Computed values

r2SCAN+rVV10 gives a neutral scandium-on-zinc antisite (ScZn) (site 2 of 3) in Sc$_6$Zn$_5$Si (No. 65) (pure-element reservoirs, 36-atom supercell) a formation energy E$_f$ of 1.6 eV. DFT (r2SCAN) gives a neutral carbon-on-nitrogen antisite (CN) in Zr$_4$CuC$_2$N (No. 166) (pure-element reservoirs, 32-atom supercell) a formation energy E$_f$ of 1.7 eV. r2SCAN+D3(BJ)-ATM gives a neutral antimony-site vacancy (VSb) (site 1 of 4) in In$_2$AlPSb$_2$ (No. 156) (pure-element reservoirs, 48-atom supercell) a formation energy E$_f$ of 2.4 eV. PET-MAD-S 1.6 (machine-learned potential) gives a neutral nitrogen-site vacancy (VN) in hafnium(III) nitride (HfN) (No. 194) (36-atom simulation cell, N-rich chemical potentials) a formation energy E$_f$ of 3.7 eV.